DFT results

Compound & System & Method & Remark & Result \\
\hline
scission of surface-bound CHCCHCHCHC into surface-bound CCHCHCHC and CH on Cu(111) & - & r²SCAN+rVV10//rev-vdW-DF2 & not checked against measurements & surface reaction energy ΔE, each adsorbate in its own cell 1.26 eV \\
bare, unpassivated (110) RuAl & B atom (bonded to 4 H and B) of intact adsorbed B2H6, coverage 1.00 × 10¹⁴ cm⁻² & PBEsol ΔSCF on r²SCAN+rVV10 geometries & its lab check passed, but had no case like this; at best metastable, as a reacted form is lower; a charge-transfer final state, so the main line may lie higher & B 1s binding energy (referenced to the Fermi level, calibrated to one measured line) 189.63 eV \\
gas-phase EI fragmentation W(OH) + e⁻ → [OH]⁺ + W + 2e⁻ & - & B2GP-PLYP-D3(BJ)//ωB97X-D3(BJ) & not checked against measurements; includes a large, rough spin-orbit shift; a ground state's spin is unsure & Eth (thermochemical, 0 K) 17.57 eV \\
gas-phase reaction Rh(MeCp)(CO)2 + NH3 → Rh(NH2)(CO)2 + MeCpH & - & CCSD(T)//PBE0-D3(BJ) & not checked against measurements & 298 K reaction enthalpy 190.9 kJ mol⁻¹ \\